| Formula | Space group | Functional | Remark | Result |
|---|---|---|---|---|
| CsK2HgF6 | P21/c | r²SCAN shifted to the HSE06 gap | - | refractive index at 589 nm (at 54° from c) 1.62; refractive index at 589 nm (along b) 1.69; refractive index at 589 nm (at 21° from a) 1.77 |
| Ca4RhGa3 | Pmm2 | r²SCAN | metallic, and in good metals electrons carry most of the heat | bulk over shear modulus 2.01; longitudinal sound speed 4.21 km/s; transverse sound speed 2.30 km/s; mean sound speed 2.57 km/s; Debye temperature 261 K; minimum lattice thermal conductivity 0.57 W/(m K) |
| YNiIr2Si2 | Imma | r²SCAN | - | states at the Fermi level per eV per atom of its element (Y 4d) 0.27; states at the Fermi level per eV per atom of its element (Ni 3d) 0.52; states at the Fermi level per eV per atom of its element (Ir 5d) 0.27; states at the Fermi level per eV per atom of its element (Si 3p) 0.15 |
| YTiN2 | R-3m | r²SCAN | - | shear modulus 156 GPa; Young's modulus 379 GPa; Poisson ratio 0.21; density 5.83 g/cm³; hydrostatic bulk modulus 221 GPa; universal anisotropy index 0.04 |
| Rb2PbI2F2 | I4/mmm | r²SCAN+rVV10 | - | distance to the next valence band 0.56 eV |
| C4H6N2O6 | P-1 | r²SCAN+rVV10 | - | bulk modulus 21 GPa |
| Mg5Sn4Bi | P4/mmm | r²SCAN | - | unscreened plasma energy of free electrons 8.88 eV; least unscreened plasma energy over polarisations 6.27 eV; lowest plasmon 12.79 eV; plasmonic quality −ε1/ε2 at 633 nm 0.51; sunlight absorbed by an opaque piece 19 %; daylight through a 10 nm film 22 % |
| CaScMo2O8 | I-4 | r²SCAN+U | - | density 4.74 g/cm³ |
| alpha-ruthenium(III) iodide | R-3 | r²SCAN+rVV10 | - | computed whole band gap of the insulating spin 1.55 eV |
| Pa3Be2Si4 | C2/m | r²SCAN | - | mean Bader charge (Pa) 1.46 e; mean Bader charge (Be) 1.10 e; mean Bader charge (Si) -1.65 e |
| C4H4O4 | P21/c | r²SCAN+rVV10 | - | computed band gap 3.25 eV |
| Ti5Pd4P4 | I4/m | r²SCAN | - | nearest neighbours (Pd–P) 2.38 Å; nearest neighbours (Ti–P) 2.48 Å |
| Ag2AuGa8 | C2/m | r²SCAN | - | reflectance (450 nm) 75 %; reflectance (550 nm) 78 %; reflectance (633 nm) 77 %; reflectance (650 nm) 77 % |
| Hf2AgZn3 | Fmmm | r²SCAN | - | interband ε2 (0.5 eV) 21; interband ε2 (0.75 eV) 13; interband ε2 (1 eV) 17; interband ε2 (1.25 eV) 21; interband ε2 (1.5 eV) 20; interband ε2 (2 eV) 19 |
| Sr2Au6In | P-3m1 | r²SCAN | - | field gradient Vzz (Sr) -1.80 ×10²¹ V/m²; field gradient's asymmetry (Sr) 0.00; quadrupole coupling size (Sr) 13.3 MHz; highest NQR line (Sr) 2.22 MHz; field gradient Vzz (In) -1.25 ×10²¹ V/m²; field gradient's asymmetry (In) 0.00 |
| Nb14WAl | P4/mmm | r²SCAN | - | nearest neighbours (Nb–W) 2.81 Å; nearest neighbours (Nb–Nb) 2.82 Å; nearest neighbours (Nb–Al) 2.87 Å |
| nickel molybdate | P21/c | r²SCAN+U | - | electron mass (at 11° from a) 7.8 m_e; electron mass (at 11° from the normal to the ab plane) 10 m_e; electron mass (along b) 16 m_e |
| Ca2Ag4Al5 | Fmmm | r²SCAN | - | colour CIELAB (L*) 81; colour CIELAB (a*) 1; colour CIELAB (b*) 0.00; colour CIELAB (C*) 1 |
| La4MgAg5 | P4/mmm | r²SCAN | - | shear modulus 15.0 GPa; Young's modulus 41.3 GPa; Poisson ratio 0.37; density 7.18 g/cm³; hydrostatic bulk modulus 51.8 GPa; universal anisotropy index 1.1 |
| RhPd | P3m1 | r²SCAN | - | permittivity at 633 nm (ε1) -25; permittivity at 633 nm (ε2) 26 |
| Sr8Ca2La | C2/m | r²SCAN | - | net moment 0.00 μB per atom |
| Fe2NiAuN | P4/mmm | r²SCAN | - | interband ε2 (3 eV) 13; interband ε2 (5 eV) 10 |
| Y8NiSe3S4 | R-3m | r²SCAN | - | nearest neighbours (Y–Ni) 2.69 Å; nearest neighbours (Y–S) 2.76 Å; nearest neighbours (Y–Se) 2.87 Å |
| Pb2ZnO2I2 | C2/m | r²SCAN+rVV10 | - | mean electron mass 0.45 electron masses |
| Ag7PS6 | P213 | r²SCAN | - | mean Bader charge (Ag) 0.40 e; mean Bader charge (P) 1.43 e; mean Bader charge (S) -0.71 e |
| NaSr2SbO | P4/mmm | r²SCAN+rVV10 | - | energy above hull 14 meV/atom; cohesive energy 3.95 eV/atom; density 4.59 g/cm³; formation energy with spin-orbit coupling -1.820 eV/atom |
| YScSi4CN6 | P63mc | r²SCAN | - | nearest neighbours (Si–N) 1.73 Å; nearest neighbours (Si–C) 1.85 Å; nearest neighbours (Sc–N) 2.17 Å; nearest neighbours (Y–N) 2.50 Å |
| RaMn2O(PO4)2 | C2 | r²SCAN+U | - | effective density of valence states at 300 K 6.7e+20 per cm³; distance to the next valence band of its spin 0.11 eV; distance to the valence top of the other spin 0.68 eV |
| K3Ir(CN)6 | Pbcn | r²SCAN | - | electrons per atom (filled shells, N 2p) 3.7; band centre from the valence band top (filled shells, N 2p) -2.02 eV |
| AuGaS2 | Cc | r²SCAN | - | hole mass (along c) 0.26 m_e; hole mass (along b) 0.50 m_e; hole mass (normal to the bc plane) 1.9 m_e |
| LiTlNbF6 | P-31c | r²SCAN | - | nearest neighbours (Nb–F) 1.99 Å; nearest neighbours (Li–F) 2.02 Å; nearest neighbours (Tl–F) 2.80 Å |
| Y4HfIn5 | P4/mmm | r²SCAN | - | sizes of spin moments (with spin-orbit coupling, Hf) 0.41 μB |